Computed values

Formula	Space group	Method	Result	experiment
Ga3Ni2La	Cmcm, #63	DFT-r2SCAN	formation energy -0.61 eV/atom	-
Tl2WO4 (thallium tungstate)	P-3m1, #164	r²SCAN with spin–orbit coupling	valence spin splitting 0.00 meV; valence spin splitting coefficient α 0.00 eV Å; conduction spin splitting 0.00 meV; conduction spin splitting coefficient α 0.00 eV Å	-
Zn2AgKCl6	C2/c, #15	r²SCAN+rVV10	calculated least direct gap 3.33 eV	-
Zn8Ni3Y3	Immm, #71	DFT-r2SCAN	unscreened plasma energy of free electrons 3.79 eV; least unscreened plasma energy over polarisations 2.97 eV; lowest plasmon 13.56 eV; plasmonic quality −ε1/ε2 at 633 nm 0.59; sunlight absorbed by an opaque piece 33 %; daylight through a 10 nm film 28 %	-
ZnCu2Ba	R3m, #160	DFT-r2SCAN	plasma frequency 5.03 eV; rms Fermi velocity 5.98 ×10⁵ m/s; resistivity times mean free path 13.2 ×10⁻¹⁶ Ω m²; lowest plasma frequency 3.16 eV; highest plasma frequency 5.74 eV; resistivity times mean free path along best axis 10.9 ×10⁻¹⁶ Ω m²	-
ScMoGa	Imma	DFT-r2SCAN	shear modulus 71.1 GPa; Young's modulus 182 GPa; Poisson ratio 0.28; density 6.63 g/cm³; hydrostatic bulk modulus 136 GPa; universal anisotropy index 0.29	-
NbNaCsF6	P-31c, #163	DFT-r2SCAN	other spins edge below the valence band top 5.46 eV; other spins edge above the conduction band bottom 0.45 eV	-
β′-gadolinium molybdate	-	r²SCAN shifted to the HSE06 gap	refractive index at 589 nm (along a) 1.95; refractive index at 589 nm (along b) 1.95; refractive index at 589 nm (along c) 1.99	refractive index 1.848 (orthorhombic, class mm2, single crystal, at 633 nm, in the basal plane, 300 K), refractive index 1.9342 (orthorhombic, single crystal, at 457.9 nm, greatest principal value)
Ti2CaO4	Pnma, #62	r²SCAN+U	electron density of states mass 5.2 m_e; effective density of conduction states at 300 K 3e+20 per cm³; distance to the next conduction band of its spin 0.00 eV; hole mass 6.7 m_e; hole density of states mass 11 m_e; effective density of valence states at 300 K 9.2e+20 per cm³	-
RuMo4Zr9	P63/mmc, #194	DFT-r2SCAN	reflectance (450 nm) 58 %; reflectance (550 nm) 60 %; reflectance (633 nm) 63 %; reflectance (650 nm) 63 %	-
AgPd9Sb2	P4/mmm, #123	DFT-r2SCAN	absorption of a small sphere in water (400 to 700 nm) 15 μm²/μm³; absorption of a small sphere in water (700 to 1350 nm) 3.1 μm²/μm³	-
Na2InVF6	P1	r²SCAN+U	hole mass (at 5° from [1−11]) 2.6 m_e; hole mass (at 10° from [11−1]) 3.4 m_e	-
Au2PdTi2	C2/m, #12	DFT-r2SCAN	resistivity times mean free path along worst axis 35.3 ×10⁻¹⁶ Ω m²	-
NH4AlF4 (ammonium tetrafluoroaluminate)	P42/mbc, #135	r²SCAN+rVV10	distance to the next valence band 0.00 eV	-
MgH2F14As2	P-1, #2	r²SCAN+rVV10	field gradient Vzz (Mg) -0.72 ×10²¹ V/m²; field gradient's asymmetry (Mg) 0.59; quadrupole coupling size (Mg) 3.48 MHz; highest NQR line (Mg) 0.986 MHz; field gradient Vzz (As) 3.14 ×10²¹ V/m²; field gradient's asymmetry (As) 0.70	-
GaPtMo3N	P213, #198	DFT-r2SCAN	permittivity at 633 nm (ε1) 3.8; permittivity at 633 nm (ε2) 33	-
In2MgSr8	Immm, #71	DFT-r2SCAN	formation energy -0.19 eV/atom	-
InZnHfMg	Pmmm, #47	DFT-r2SCAN	electrons per atom (filled shells, Hf 5d) 3.7; band centre from the Fermi level (filled shells, Hf 5d) -1.78 eV; electrons per atom (filled shells, Zn 3d) 9.9; band centre from the Fermi level (filled shells, Zn 3d) -7.26 eV; electrons per atom (filled shells, In 5s) 1.3; band centre from the Fermi level (filled shells, In 5s) -6.19 eV	-
BaAl(BO3)F2 (BABF)	P-62c, #190	r²SCAN shifted to the HSE06 gap	refractive index at 589 nm (across c) 1.64; refractive index at 589 nm (along c) 1.61	-
GaAgSr3	Cmcm, #63	r²SCAN+rVV10	reflectance (450 nm) 48 %; reflectance (550 nm) 55 %; reflectance (633 nm) 61 %; reflectance (650 nm) 61 %	-
GaNiFeV	F-43m, #216	DFT-r2SCAN	mean Bader basin volume (V) 9.9 Å³; mean Bader basin volume (Fe) 12.5 Å³; mean Bader basin volume (Ni) 12.8 Å³; mean Bader basin volume (Ga) 12.8 Å³	-
PbCuY	P63mc, #186	DFT-r2SCAN	electrons per atom (filled shells, Pb 6p) 3.3; band centre from the Fermi level (filled shells, Pb 6p) -2.74 eV	-
Zr3Ag	Imm2	DFT-r2SCAN	absorption of a small sphere in water (400 to 700 nm) 14 μm²/μm³; absorption of a small sphere in water (700 to 1350 nm) 4.2 μm²/μm³	-
MnNiRb2S4	Fddd, #70	r²SCAN+rVV10	quadrupole coupling size (Ni) 5.50 MHz; highest NQR line (Ni) 2.94 MHz; field gradient Vzz (Mn) -1.19 ×10²¹ V/m²; field gradient's asymmetry (Mn) 0.36; quadrupole coupling size (Mn) 9.52 MHz; highest NQR line (Mn) 2.79 MHz	-